Computed values

r2SCAN+rVV10 predicts that antipolar orthorhombic (Pbca) ZrO₂ doped with 6.25 cat.% Y, charge-compensated by oxygen vacancies on 1.56% of the O sites (in-plane cell vectors of the polar phase's (111) plane scaled by -2% biaxial strain, own orientation of lowest energy, one special quasi-random Zr₃₀Y₂O₆₃ cell) (remark: not checked against measurements) has a calculated band gap (counting any defect levels) of 3.7 eV.

HSE06 on r2SCAN+rVV10 geometries predicts that wurtzite AlN with Zn on 12.5% of the cation sites and compensating vacancies on 4.17% of the N sites (zero external stress, single Al₄₂Zn₆N₄₆ SQS cell, concerted ferroelectric switching via layered hexagonal geometry) has a calculated band gap (at the transition state) of 1.1 eV.

GGA-PBEsol gives antipolar orthorhombic (Pbca) HfO₂ doped with 12.5 cat.% Gd, charge-compensated by oxygen vacancies on 3.12% of the O sites (0 GPa, Hf₂₈Gd₄O₆₂ quasirandom supercell, single configuration) (remark: not checked against measurements; 4f levels left out) a calculated band gap (counting any defect levels) of 3.8 eV.

r2SCAN+rVV10 gives a 180° wall with an (100) wall plane in the polar o-phase (Pca2_1) of HfO₂ (under a biaxial strain of -3% in the two directions perpendicular to the polar axis, with the tetragonal pattern kept and the polar layers in register) (remark: not checked against measurements) a calculated band gap (of a single domain, on the supercell's k-mesh) of 4.9 eV, a calculated band gap (with the walls, on the supercell's k-mesh) of 4.7 eV, a VBM shift relative to a single domain of 0.03 eV and a CBM relative to the single-domain CBM of -0.10 eV.

GGA-PBEsol gives wurtzite GaN with Ca on 16.7% of the cation sites and Ti on 16.7% of the cation sites ((0001) film at +2% biaxial strain, one quasi-random Ga32Ca8Ti8N48 cell) (remark: the same calculation in HSE06 missed its lab check) a calculated band gap (counting any defect levels) of 1.5 eV.

HSE06 on r2SCAN+rVV10 geometries predicts that tin-doped HfO₂, monoclinic P21/c polymorph, 18.8% cation-site doping (0 GPa, Hf₂₆Sn₆O₆₄ quasirandom supercell, single configuration) (remark: not checked against measurements) has a calculated band gap (counting any defect levels) of 5.0 eV.

DD-PBE0 on r2SCAN+rVV10 geometries gives anatase TiO2 with 2 Bi for Ti and 1 O vacancy in 8 formula units (lowest arrangement found, stress-free, space group P-1) (remark: not checked against measurements; the anatase cell is probably only metastable) a calculated band gap of 3.7 eV.

HSE predicts that tetragonal P42/nmc ZrO₂ co-doped with Nb on 6.25% of cation sites and N on 3.12% of anion sites (0 GPa, Zr₃₀Nb₂O₆₂N₂ quasirandom supercell, single configuration) (remark: not checked against measurements) has a calculated band gap (counting any defect levels) of 4.9 eV.

r2SCAN+rVV10 gives La-doped, O-deficient tetragonal Hf₀.₅Zr₀.₅O₂ (P42/nmc) with La on 6.25% of cation sites and compensating vacancies on 1.56% of O sites (in-plane cell vectors of the polar phase's (001) plane scaled by -2% biaxial strain, own orientation of lowest energy, one special quasi-random Hf₁₅Zr₁₅La₂O₆₃ cell) (remark: not checked against measurements) a calculated band gap (counting any defect levels) of 4.3 eV.

LDA gives polar orthorhombic HfO₂ with Ti substituting for 6.25% of the cations ((001) film, -2% biaxial strain, one Hf₃₀Ti₂O₆₄ SQS) (remark: not checked against measurements) a calculated band gap (counting any defect levels) of 3.0 eV.

LDA predicts that tetragonal (P42/nmc) Hf0.5Zr0.5O2 with Mg on 9.38% of the cation sites and compensating vacancies on 4.69% of the O sites (stress-free, one quasi-random Zr15Hf14Mg3O61 cell) (remark: not checked against measurements) has a calculated band gap (counting any defect levels) of 3.8 eV.

DD-PBE0 on r2SCAN+rVV10 geometries gives the layered Ruddlesden-Popper perovskite Sr₂TiO₄ ((001) film at +3% biaxial strain, space group Fmm2) (remark: not checked against measurements; functionals give different space groups) a calculated band gap of 3.9 eV.

HSE06 on r2SCAN+rVV10 geometries predicts that calcium and silicon co-doped zinc blende GaN, 16.7 at.% Ca and 16.7 at.% Si on the cation sublattice (0 GPa, Ga₃₂Ca₈Si₈N₄₈ quasirandom supercell, single configuration) (remark: this method missed its lab check) has a calculated band gap (counting any defect levels) of 2.7 eV.

HSE06 on r2SCAN+rVV10 geometries gives wurtzite-structure Al₀.₆₇Sc₀.₃₃N with 6.25% cation-site occupancy by germanium and 2.08% charge-compensating metal-site vacancies (fully relaxed, one Al₂₈Sc₁₆Ge₃N₄₈ SQS, lowest unconstrained polarization switching pathway found for 48 f.u.) a calculated band gap (at the transition state) of 3.7 eV.

LDA predicts that cubic zinc-blende AlN with 50% of the cations substituted by In (0 GPa, Al₂₄In₂₄N₄₈ quasirandom supercell, single configuration) (remark: the same calculation in HSE06 missed its lab check) has a calculated band gap (counting any defect levels) of 1.3 eV.

HSE06 on r2SCAN+rVV10 geometries predicts that antipolar orthorhombic (Pbca) ZrO₂ doped with 6.25 cat.% Al, charge-compensated by oxygen vacancies on 1.56% of the O sites (in-plane cell vectors of the polar phase's (111) plane scaled by 0% biaxial strain, own orientation of lowest energy, one special quasi-random Zr₃₀Al₂O₆₃ cell) (remark: not checked against measurements) has a calculated band gap (counting any defect levels) of 5.3 eV.